HSE06 predicts that phosphorus at the nitrogen position (PN) in SrSi$_6$N$_8$ (space group Imm2) (site 4c at 0.21 0 0.56) has a trap level E$_t$ − E$_v$ (2+/1+) of 0.31 eV, a trap depth E$_c$ − E$_t$ (2+/1+) of 4.15 eV, a trap level E$_t$ − E$_v$ (1+/0) of 0.97 eV and a trap depth E$_c$ − E$_t$ (1+/0) of 3.48 eV. r2SCAN predicts that the BaRh$_2$In$_5$ (100) surface (space group Immm) (terminated by BaRh$_2$In$_5$ over BaRh$_2$In$_5$) has an azimuthally averaged tensile surface stress of 0.9 N/m.